1. orthorhombic BaLuGaO$_{2}$Se$_{2}$ in Pnma, No. 62: r2SCAN+rVV10 total magnetic moment per atom 0.0 μ_B/atom
2. wolframite InTaO4 in P2/c: HSE calculated bandgap energy 5.3 eV
3. monoclinic LiAgZnGaAlS$_{5}$ in P2$_{1}$, No. 4, P$_{\mathrm{S}}$ center: the study of a defect (r2SCAN, along one configuration coordinate) width of the acceptor-related luminescence band at room temperature 0.32 eV, defect Huang-Rhys factor S 8.4
4. cubic TiNi$_{6}$Si in Fm$\bar{3}$m, No. 225: r²SCAN density ρ 8.17 g/cm^3, decomposition energy ΔE$_{d}$ (compound minus competing phases) 48 meV/atom, atomization energy per atom 5.06 eV/atom, DOS(E$_{F}$) 0.25 per eV per atom
5. orthorhombic YClF$_{2}$ in Cmcm, No. 63: HSE06+D3 E$_{form}$ -3.7 eV/atom
6. TaNbNi6 in P-6m2: r²SCAN total magnetic moment per atom 0.0 μ_B/atom
7. monoclinic Pr$_{4}$Cu$_{2}$Te$_{3}$ in C2/m, No. 12, (10$\bar{1}$) face: r²SCAN WF 3.2 eV
8. NiMn2O4 in P4122: r2SCAN+U total magnetic moment per atom 0.9 μ_B/atom; vs observed: NiMn2O4 (phase not stated): saturation moment per atom 0.25 μB (4.2 K, cation distribution parameter y = 0.93)